crystal; case; method; remark; result
gaseous MoF4(NH2); name: amidotetrafluoromolybdenum; ωB97M-V//ωB97X-D3(BJ); -; "Mo 4d character of the excess-electron orbital in the relaxed anion 70 %; F 2p character of the excess-electron orbital in the relaxed anion 24 %; excess-electron orbital weight outside the occupied free-atom shells (relaxed anion) 6 %; rms radius of the anion orbital holding the extra electron after geometry relaxation 1.3 Å"
gaseous MoCl2Br2; name: dibromodichloromolybdenum; ωB97M-V//ωB97X-D3(BJ); -; "Mo 4d character of the excess-electron orbital in the relaxed anion 62 %; Br 4p character of the excess-electron orbital in the relaxed anion 27 %; Cl 3p character of the excess-electron orbital in the relaxed anion 7 %; rms radius of the anion orbital holding the extra electron after geometry relaxation 1.9 Å"
gaseous MoO2(NMe2); name: (dimethylamido)dioxomolybdenum; ωB97M-V//ωB97X-D3(BJ); -; "Mo 4d character of the excess-electron orbital in the relaxed anion 63 %; Mo 5s character of the excess-electron orbital in the relaxed anion 26 %; O 2p character of the excess-electron orbital in the relaxed anion 8 %; rms radius of the anion orbital holding the extra electron after geometry relaxation 1.6 Å"
gaseous MoF2(OH); name: difluoro(hydroxo)molybdenum; ωB97M-V//ωB97X-D3(BJ); a ground state's spin is unsure; "Mo 4d character of the excess-electron orbital in the relaxed anion 53 %; Mo 5s character of the excess-electron orbital in the relaxed anion 43 %; rms radius of the anion orbital holding the extra electron after geometry relaxation 2.0 Å"
gaseous MoCl3(NH2); name: amidotrichloromolybdenum; ωB97M-V//ωB97X-D3(BJ); -; "Mo 4d character of the excess-electron orbital in the relaxed anion 69 %; Cl 3p character of the excess-electron orbital in the relaxed anion 28 %; rms radius of the anion orbital holding the extra electron after geometry relaxation 1.7 Å"
gaseous MoF4(OH); name: tetrafluoro(hydroxo)molybdenum; ωB97M-V//ωB97X-D3(BJ); -; "Mo 4d character of the excess-electron orbital in the relaxed anion 69 %; F 2p character of the excess-electron orbital in the relaxed anion 25 %; excess-electron orbital weight outside the occupied free-atom shells (relaxed anion) 6 %; rms radius of the anion orbital holding the extra electron after geometry relaxation 1.3 Å"
gaseous MoCpH; name: (cyclopentadienyl)hydridomolybdenum; ωB97M-V//ωB97X-D3(BJ); -; "Mo 4d character of the excess-electron orbital in the relaxed anion 42 %; Mo 5s character of the excess-electron orbital in the relaxed anion 37 %; C 2p character of the excess-electron orbital in the relaxed anion 12 %; excess-electron orbital weight outside the occupied free-atom shells (relaxed anion) 7 %; rms radius of the anion orbital holding the extra electron after geometry relaxation 2.1 Å"
gaseous MoOBr4; name: tetrabromooxomolybdenum; ωB97M-V//ωB97X-D3(BJ); -; "Mo 4d character of the excess-electron orbital in the relaxed anion 66 %; Br 4p character of the excess-electron orbital in the relaxed anion 32 %; rms radius of the anion orbital holding the extra electron after geometry relaxation 1.8 Å"
gaseous MoF3(NH2); name: amidotrifluoromolybdenum; ωB97M-V//ωB97X-D3(BJ); -; "Mo 4d character of the excess-electron orbital in the relaxed anion 74 %; F 2p character of the excess-electron orbital in the relaxed anion 20 %; excess-electron orbital weight outside the occupied free-atom shells (relaxed anion) 5 %; rms radius of the anion orbital holding the extra electron after geometry relaxation 1.3 Å"
gaseous Mo(CF3)F5; name: pentafluoro(trifluoromethyl)molybdenum; ωB97M-V//ωB97X-D3(BJ); -; "Mo 4d character of the excess-electron orbital in the relaxed anion 67 %; F 2p character of the excess-electron orbital in the relaxed anion 28 %; excess-electron orbital weight outside the occupied free-atom shells (relaxed anion) 6 %; rms radius of the anion orbital holding the extra electron after geometry relaxation 1.3 Å"
gaseous MoCl(PMe3)2; name: chlorobis(trimethylphosphine)molybdenum; ωB97M-V//ωB97X-D3(BJ); -; "Mo 4d character of the excess-electron orbital in the relaxed anion 74 %; P 3p character of the excess-electron orbital in the relaxed anion 8 %; C 2p character of the excess-electron orbital in the relaxed anion 6 %; excess-electron orbital weight outside the occupied free-atom shells (relaxed anion) 5 %; rms radius of the anion orbital holding the extra electron after geometry relaxation 1.8 Å"
gaseous Mo(iPrCp)H; name: hydrido(isopropylcyclopentadienyl)molybdenum; ωB97M-V//ωB97X-D3(BJ); a ground state's spin is unsure; "Mo 4d character of the excess-electron orbital in the relaxed anion 41 %; Mo 5s character of the excess-electron orbital in the relaxed anion 39 %; C 2p character of the excess-electron orbital in the relaxed anion 12 %; excess-electron orbital weight outside the occupied free-atom shells (relaxed anion) 6 %; rms radius of the anion orbital holding the extra electron after geometry relaxation 2.1 Å"
gaseous MoMeCl4; name: tetrachloro(methyl)molybdenum; ωB97M-V//ωB97X-D3(BJ); -; "Mo 4d character of the excess-electron orbital in the relaxed anion 67 %; Cl 3p character of the excess-electron orbital in the relaxed anion 30 %; rms radius of the anion orbital holding the extra electron after geometry relaxation 1.7 Å"
gaseous Mo(MeCp)(CO)2; name: dicarbonyl(methylcyclopentadienyl)molybdenum; ωB97M-V//ωB97X-D3(BJ); -; "Mo 4d character of the excess-electron orbital in the relaxed anion 65 %; C 2p character of the excess-electron orbital in the relaxed anion 22 %; O 2p character of the excess-electron orbital in the relaxed anion 9 %; rms radius of the anion orbital holding the extra electron after geometry relaxation 1.9 Å"
gaseous MoCl2(CO)3; name: tricarbonyldichloromolybdenum; ωB97M-V//ωB97X-D3(BJ); -; "Mo 4d character of the excess-electron orbital in the relaxed anion 54 %; Cl 3p character of the excess-electron orbital in the relaxed anion 19 %; O 2p character of the excess-electron orbital in the relaxed anion 12 %; C 2p character of the excess-electron orbital in the relaxed anion 10 %; rms radius of the anion orbital holding the extra electron after geometry relaxation 1.9 Å"
gaseous Mo(PF3)3; name: tris(trifluorophosphine)molybdenum; ωB97M-V//ωB97X-D3(BJ); -; "Mo 4d character of the excess-electron orbital in the relaxed anion 46 %; P 3p character of the excess-electron orbital in the relaxed anion 20 %; P 3s character of the excess-electron orbital in the relaxed anion 10 %; Mo 5s character of the excess-electron orbital in the relaxed anion 6 %; F 2p character of the excess-electron orbital in the relaxed anion 5 %; excess-electron orbital weight outside the occupied free-atom shells (relaxed anion) 12 %"
gaseous MoCl4(OtBu); name: (tert-butoxo)tetrachloromolybdenum; ωB97M-V//ωB97X-D3(BJ); -; "Mo 4d character of the excess-electron orbital in the relaxed anion 65 %; Cl 3p character of the excess-electron orbital in the relaxed anion 20 %; O 2p character of the excess-electron orbital in the relaxed anion 8 %; excess-electron orbital weight outside the occupied free-atom shells (relaxed anion) 4 %; rms radius of the anion orbital holding the extra electron after geometry relaxation 1.6 Å"
gaseous MoOCl(NH2); name: amidochlorooxomolybdenum; ωB97M-V//ωB97X-D3(BJ); -; "Mo 4d character of the excess-electron orbital in the relaxed anion 68 %; Mo 5s character of the excess-electron orbital in the relaxed anion 26 %; rms radius of the anion orbital holding the extra electron after geometry relaxation 1.6 Å"
gaseous MoOF4; name: tetrafluorooxomolybdenum; ωB97M-V//ωB97X-D3(BJ); -; "Mo 4d character of the excess-electron orbital in the relaxed anion 68 %; F 2p character of the excess-electron orbital in the relaxed anion 25 %; excess-electron orbital weight outside the occupied free-atom shells (relaxed anion) 6 %; rms radius of the anion orbital holding the extra electron after geometry relaxation 1.3 Å"
gaseous MoCl2(CO); name: carbonyldichloromolybdenum; ωB97M-V//ωB97X-D3(BJ); -; "Mo 4d character of the excess-electron orbital in the relaxed anion 63 %; C 2p character of the excess-electron orbital in the relaxed anion 18 %; O 2p character of the excess-electron orbital in the relaxed anion 16 %; rms radius of the anion orbital holding the extra electron after geometry relaxation 1.6 Å"
gaseous MoCpCl2; name: dichloro(cyclopentadienyl)molybdenum; ωB97M-V//ωB97X-D3(BJ); -; "Mo 4d character of the excess-electron orbital in the relaxed anion 76 %; C 2p character of the excess-electron orbital in the relaxed anion 12 %; Mo 5s character of the excess-electron orbital in the relaxed anion 8 %; rms radius of the anion orbital holding the extra electron after geometry relaxation 1.6 Å"
gaseous Mo(MeCp)(CO); name: carbonyl(methylcyclopentadienyl)molybdenum; ωB97M-V//ωB97X-D3(BJ); a ground state's spin is unsure; "Mo 4d character of the excess-electron orbital in the relaxed anion 52 %; C 2p character of the excess-electron orbital in the relaxed anion 31 %; O 2p character of the excess-electron orbital in the relaxed anion 6 %; excess-electron orbital weight outside the occupied free-atom shells (relaxed anion) 10 %; rms radius of the anion orbital holding the extra electron after geometry relaxation 2.0 Å"
gaseous MoCp(CO); name: carbonyl(cyclopentadienyl)molybdenum; ωB97M-V//ωB97X-D3(BJ); a ground state's spin is unsure; "Mo 4d character of the excess-electron orbital in the relaxed anion 62 %; C 2p character of the excess-electron orbital in the relaxed anion 15 %; O 2p character of the excess-electron orbital in the relaxed anion 11 %; Mo 5s character of the excess-electron orbital in the relaxed anion 8 %; rms radius of the anion orbital holding the extra electron after geometry relaxation 1.7 Å"
gaseous Mo(OAc)3; name: tris(acetato)molybdenum; ωB97M-V//ωB97X-D3(BJ); -; "Mo 4d character of the excess-electron orbital in the relaxed anion 75 %; O 2p character of the excess-electron orbital in the relaxed anion 14 %; Mo 5s character of the excess-electron orbital in the relaxed anion 6 %; rms radius of the anion orbital holding the extra electron after geometry relaxation 1.5 Å"
gaseous MoO2H; name: hydridodioxomolybdenum; ωB97M-V//ωB97X-D3(BJ); -; "Mo 4d character of the excess-electron orbital in the relaxed anion 73 %; O 2p character of the excess-electron orbital in the relaxed anion 20 %; excess-electron orbital weight outside the occupied free-atom shells (relaxed anion) 7 %; rms radius of the anion orbital holding the extra electron after geometry relaxation 1.4 Å"
gaseous Mo(NtBu)2H; name: bis(tert-butylimido)hydridomolybdenum; ωB97M-V//ωB97X-D3(BJ); a ground state's spin is unsure; "Mo 4d character of the excess-electron orbital in the relaxed anion 60 %; N 2p character of the excess-electron orbital in the relaxed anion 31 %; excess-electron orbital weight outside the occupied free-atom shells (relaxed anion) 6 %; rms radius of the anion orbital holding the extra electron after geometry relaxation 1.7 Å"
gaseous MoO2Cl(OMe); name: chloro(methoxo)dioxomolybdenum; ωB97M-V//ωB97X-D3(BJ); -; "Mo 4d character of the excess-electron orbital in the relaxed anion 63 %; O 2p character of the excess-electron orbital in the relaxed anion 20 %; Cl 3p character of the excess-electron orbital in the relaxed anion 8 %; excess-electron orbital weight outside the occupied free-atom shells (relaxed anion) 6 %; rms radius of the anion orbital holding the extra electron after geometry relaxation 1.6 Å"
gaseous MoCp(OMe); name: (cyclopentadienyl)(methoxo)molybdenum; ωB97M-V//ωB97X-D3(BJ); -; "Mo 4d character of the excess-electron orbital in the relaxed anion 52 %; Mo 5s character of the excess-electron orbital in the relaxed anion 39 %; rms radius of the anion orbital holding the extra electron after geometry relaxation 2.0 Å"
gaseous MoO2(NH2)2; name: diamidodioxomolybdenum; ωB97M-V//ωB97X-D3(BJ); -; "Mo 4d character of the excess-electron orbital in the relaxed anion 65 %; O 2p character of the excess-electron orbital in the relaxed anion 18 %; N 2p character of the excess-electron orbital in the relaxed anion 5 %; H 1s character of the excess-electron orbital in the relaxed anion 4 %; excess-electron orbital weight outside the occupied free-atom shells (relaxed anion) 4 %; rms radius of the anion orbital holding the extra electron after geometry relaxation 1.5 Å"
gaseous MoH(CO); name: carbonylhydridomolybdenum; ωB97M-V//ωB97X-D3(BJ); a ground state's spin is unsure; "Mo 4d character of the excess-electron orbital in the relaxed anion 44 %; C 2p character of the excess-electron orbital in the relaxed anion 33 %; O 2p character of the excess-electron orbital in the relaxed anion 20 %; rms radius of the anion orbital holding the extra electron after geometry relaxation 1.7 Å"
gaseous Mo(PF3)4; name: tetrakis(trifluorophosphine)molybdenum; ωB97M-V//ωB97X-D3(BJ); -; "Mo 4d character of the excess-electron orbital in the relaxed anion 31 %; P 3p character of the excess-electron orbital in the relaxed anion 31 %; Mo 5s character of the excess-electron orbital in the relaxed anion 11 %; F 2p character of the excess-electron orbital in the relaxed anion 7 %; P 3s character of the excess-electron orbital in the relaxed anion 7 %; excess-electron orbital weight outside the occupied free-atom shells (relaxed anion) 12 %"
gaseous MoCpCl; name: chloro(cyclopentadienyl)molybdenum; ωB97M-V//ωB97X-D3(BJ); -; "Mo 4d character of the excess-electron orbital in the relaxed anion 63 %; Mo 5s character of the excess-electron orbital in the relaxed anion 29 %; rms radius of the anion orbital holding the extra electron after geometry relaxation 1.8 Å"